Simulation summary

| Compound | Symmetry | Case | Method | Remark | Result | experimental value |
|---|---|---|---|---|---|---|
| GaPS2Se2 | C2 | - | PET-OMAD-S+D3(BJ) (machine-learned potential) | doubtful: it relaxed to a cell whose proportions differ from the given one's by over 8% | formation energy -0.37 eV per atom | - |
| YRh2NiB | P4/mmm | - | PBEsol | doubtful | resistivity at 300 K 11.6 μΩ cm | - |
| Rh4Sb3AsSe4 | R3 | - | HSE06 | - | density 8.446 g/cm³; mean distance to the nearest neighbour 2.521 Å; lattice constant a 8.622 Å; lattice constant c 10.70 Å; mean distance from Sb to its 4 nearest neighbours 2.582 Å; mean distance from As to its 4 nearest neighbours 2.500 Å | - |
| InGaAlP3 | P3m1 | +1% biaxial strain in the (0001) plane | HSE06 | - | calculated smallest direct gap 1.902 eV | - |
| GeSi2C2Sn | P3m1 | - | r2SCAN+D3(BJ) | - | formation energy 0.44 eV per atom | - |
| tungsten(IV) oxide (WO2) | P21/c | - | r2SCAN | - | density 12.02 g/cm³; mean distance to the nearest neighbour 2.024 Å; lattice constant a 4.798 Å; lattice constant b 4.524 Å; lattice constant c 5.705 Å; β of the conventional cell 105.7 ° | density 10.82 g/cm³ (δ, theoretical (X-ray) density), a = 4.86, c = 2.77 Å (distorted rutile, rutile-type subcell of distorted structure, on the paper's own axes) |
| MgCd2AsClI2 | Pm | - | DD-r2SCANH | - | calculated smallest direct gap 2.569 eV | - |
| InGa6P7 | R3m | - | r2SCAN+rVV10 | - | volume 20.8 Å³ per atom | - |
| CaTi2N3 | Immm | - | r2SCAN+SOC | - | volume 11.9 Å³ per atom | - |
| BeCd3O4 | I-42m | - | MS-PBEl | - | hole mass (harmonic mean over directions) 1.571 m_e | - |
| Cd7Se6Te | R3m | - | PBEsol | - | elastic constant C44 12.96 GPa; Poisson's ratio (Hill average) 0.365; longitudinal speed of sound in a polycrystal 3.503 km/s; transverse speed of sound in a polycrystal 1.616 km/s; elastic Debye temperature 176.5 K | - |
| AgAlTe2O8 | C2/m | - | r2SCAN | - | hole mass (harmonic mean over directions) 2.924 m_e | - |
| CaMgSbCl | R-3m | on the lattice of CaMgAsCl | PET-OMAD-S+D3(BJ) (machine-learned potential) | doubtful: it relaxed to a cell whose proportions differ from the given one's by over 8% | lowest optical phonon at the zone centre (negative if imaginary) 76.83 cm⁻¹ | - |
| Cu2IrHg | P4/mmm | - | PET-OMAD-S (machine-learned potential) | - | volume 14.0 Å³ per atom | - |
| SrRu2S4O2 | C2 | - | MACE-MPA-0 (machine-learned potential) | doubtful: it relaxed to a cell whose proportions differ from the given one's by over 8% | lowest optical phonon at the zone centre (negative if imaginary) -32.06 cm⁻¹ | - |
| Cr5MoSi2 | P-4m2 | - | PBEsol | - | bulk modulus 264 GPa | - |